Computed values

1. Zn-Ge codoped zincblende GaN with 16.7% and 16.7% of the cations replaced, respectively, stress-free, one quasi-random Ga32Zn8Ge8N48 cell: r²SCAN (remark: not checked against measurements) total energy difference with respect to the wurtzite phase -11.2 meV per formula unit
2. ZnO:Hf with compensating cation vacancies, layered hexagonal with the layers fixed flat, cation-site fractions 2.08% Hf and 2.08% vacant, stress-free, one quasi-random Zn46HfO48 cell: LDA (remark: not checked against measurements) total energy difference with respect to the wurtzite phase 91.0 meV per formula unit
3. beryllium and titanium co-doped GaN, rocksalt phase, at 4.17% and 4.17% of the cation sites, respectively, stress-free, one quasi-random Ga44Be2Ti2N48 cell: LDA (remark: the same calculation in r2SCAN+rVV10 missed its lab check) total energy difference with respect to the wurtzite phase 806.7 meV per formula unit
4. rock salt GaN with Mg on 4.17% of the cation sites and Sn on 4.17% of the cation sites, stress-free, one quasi-random Ga44Mg2Sn2N48 cell: r²SCAN+rVV10 (remark: this method missed its lab check) total energy difference with respect to the wurtzite phase 808.0 meV per formula unit
5. AlN in the flat-layer P6_3/mmc-type hexagonal structure (planarity imposed), with Be on 12.5% and Ge on 12.5% of cation sites, stress-free, one quasi-random Al36Be6Ge6N48 cell: r²SCAN+rVV10 (remark: not checked against measurements) total energy difference with respect to the wurtzite phase 291.9 meV per formula unit
6. Mg-Zr codoped zincblende AlN with 12.5% and 12.5% of the cations replaced, respectively, stress-free, one quasi-random Al36Mg6Zr6N48 cell: r²SCAN (remark: not checked against measurements) total energy difference with respect to the wurtzite phase 116.8 meV per formula unit
7. rock-salt ZnS doped with 41.7 at.% Ca (cation basis), stress-free, one quasi-random Zn28Ca20S48 cell: LDA (remark: the same calculation in r2SCAN+rVV10 missed its lab check) total energy difference with respect to the wurtzite phase 36.8 meV per formula unit
8. rock salt Al0.75Sc0.25N with As on 8.33% of the anion sites, stress-free, one quasi-random Al36Sc12N44As4 cell: HSE06 on r²SCAN+rVV10 geometries (remark: the same calculation in r2SCAN+rVV10 missed its lab check) total energy difference with respect to the wurtzite phase 308.3 meV per formula unit
9. zb-Zn0.67Mg0.33O:Ca with Ca on 4.17% of cation sites, stress-free, one quasi-random Zn30Mg16Ca2O48 cell: HSE06 on r²SCAN+rVV10 geometries (remark: not checked against measurements) total energy difference with respect to the wurtzite phase 35.3 meV per formula unit
10. indium-doped zinc blende ZnO, 8.33% of cation sites, with vacancy compensation on 4.17% of cation sites, stress-free, one quasi-random Zn42In4O48 cell: LDA (remark: not checked against measurements) total energy difference with respect to the wurtzite phase 9.4 meV per formula unit
11. magnesium and germanium co-doped GaN, rocksalt phase, at 8.33% and 8.33% of the cation sites, respectively, stress-free, one quasi-random Ga40Mg4Ge4N48 cell: r²SCAN (remark: the same calculation in r2SCAN+rVV10 missed its lab check) total energy difference with respect to the wurtzite phase 811.4 meV per formula unit
12. sodium and aluminum co-doped ZnO, rocksalt phase, at 25% and 25% of the cation sites, respectively, stress-free, one quasi-random Zn24Na12Al12O48 cell: HSE06 on r²SCAN+rVV10 geometries (remark: the same calculation in r2SCAN+rVV10 missed its lab check) total energy difference with respect to the wurtzite phase 37.8 meV per formula unit